orthorhombic Zr$_3$PtP (space group Cmcm, #63)
functional: DFT (r2SCAN)
λ$_{dip}$ (reflectance): 410 nm
dip reflectance: 37 %